DFT results

compound, space group, system, theory, remark, result
C1 Si1, "P63mc, No. 186", "recoiling Si atom, single 24.8 eV recoil event, 4H structure, one of the nonequivalent lattice sites, 4-fold coordinated by C, 192-atom simulation cell, T = 0 K, initial velocity along [0 1 -1 0.21] at 68° to a nearest-neighbor direction, aimed 1.7 Å wide of the Si atom 2.6 Å ahead", PBEsol on r2SCAN geometries, not checked against measurements, stored energy of the relaxed damage 13.67 eV
Al2 O3, -, "recoiling Al atom, corundum, CN = 6 (O), 190 atoms, 0 K, one run with E_PKA = 81 eV, direction [1 -0.12 -0.88 -0.05], 38° off a PKA-to-ligand vector, impact parameter b = 0.8 Å to Al 2.7 Å ahead", HSE06 on r2SCAN geometries, not checked against measurements, stored energy of the relaxed damage 11.42 eV
Ge1 Si1, "F-43m, No. 216", "recoiling Si atom, struck atom coordinated to 4 Ge, 144 atoms per cell, 0 K, momentum transfer along [0.27 -0.77 1], 48° off the direction to a bonded atom, Si lying 3.8 Å downrange at a lateral offset of 1.0 Å", r2SCAN molecular dynamics, not checked against measurements, stored defect energy after relaxation (11.9 eV PKA) 7.02 eV
N4 Si3, -, "recoiling N atom, β phase of Si3N4, site on a 3-fold axis coordinated by 3 Si, 182 atoms, T = 0 K, one 17.2 eV recoil event about 3° from the direction opposite one bonded neighbor, at 58° to a bond vector from the site and 92° to the c-axis, aimed 1.2 Å wide of the N atom 2.5 Å ahead", RPBE on r2SCAN geometries, not checked against measurements, stored energy of the relaxed damage 7.79 eV
Al1 N1, "P63mc, No. 186", "recoiling Al atom, wurtzite phase, 61.6 eV PKA bonded to 4 N, 192 atoms, T = 0 K, launched ~3° off [11-20] and 33° off the vector to a bonded neighbor, aimed to miss the Al atom 3.1 Å ahead by 0.2 Å, one MD run", PBEsol on r2SCAN geometries, not checked against measurements, stored energy of the relaxed damage 8.76 eV
GaAs, F-43m, "recoiling As atom, bonded to 4 Ga, 144-atom cell at 0 K, kicked along [0.17 -1 0.01], 48° from pointing at a bonded neighbour, on a line that passes 1.6 Å from the Ga atom 4.4 Å ahead, one trajectory after a recoil of 15.7 eV", PBEsol on r2SCAN geometries, not checked against measurements, stored energy of the relaxed damage 6.49 eV
O2 Si1, -, "recoiling O atom, α-quartz lattice, CN = 2 (Si), N_atoms = 180, T = 0 K, angle of recoil to [000-1] ≈ 3°, to an outward bond vector = 45°, impact parameter b = 1.2 Å for Si at 1.1 Å along the recoil direction, E_PKA = 20.6 eV, single run", HSE06 on r2SCAN geometries, not checked against measurements, stored energy of the relaxed damage 9.65 eV
Mg1 O1, "Fm-3m, No. 225", "recoiling O atom, 24.8 eV transferred to an atom coordinated to 6 Mg, single event, 184 atoms per cell, 0 K, initial momentum along [-0.24 -0.73 1], 37° off the direction to a bonded atom, O lying 2.9 Å downrange at a lateral offset of 0.7 Å", r2SCAN, not checked against measurements, stored energy of the relaxed damage 9.94 eV
Ga1 N1, "P63mc, No. 186", "recoiling Ga atom, wurtzite phase, primary knock-on atom with 4 N nearest neighbors, 192-atom simulation cell, T = 0 K, initial velocity ~3° from antiparallel to the vector to one of them, 67° from the vector to a nearest neighbor and 72° from the c-axis, aimed 1.3 Å wide of the Ga atom 4.3 Å ahead, one 24.8 eV recoil event", PBEsol on r2SCAN geometries, not checked against measurements, stored energy of the relaxed damage 11.09 eV
HfO2, -, "recoiling O atom, monoclinic baddeleyite structure, axes a < b < c, β = 99°, bonded to 4 Hf, 192-atom cell at 0 K, kicked about 3° off [001], 50° from pointing at a bonded neighbour, on a line that passes 0.2 Å from the O atom 2.6 Å ahead, one trajectory after a recoil of 20.6 eV", PBEsol on r2SCAN geometries, not checked against measurements, stored energy of the relaxed damage 5.17 eV
Ge, "Fd-3m, No. 227", "recoiling Ge atom, PKA coordinated by 4 Ge, 144-atom supercell, 0 K, recoil direction [-1 0.19 0], 47° from the direction to a bonded neighbor, impact parameter 1.5 Å with the Ge atom 4.5 Å ahead, single trajectory, PKA energy 20.6 eV", HSE06 on r2SCAN geometries, not checked against measurements, stored energy of the relaxed damage 6.32 eV
C, "Fd-3m, No. 227", "recoiling C atom, single 61.6 eV recoil event, 4 C nearest neighbours, 184-atom supercell at 0 K, initial velocity ~3° from [110] and 37° from the vector to one of those neighbours, aimed to miss the C atom 2.5 Å ahead by 0.1 Å", HSE06 on r2SCAN geometries, "not checked against measurements; run without spin, though a magnetic state lies lower", stored energy of the relaxed damage 26.58 eV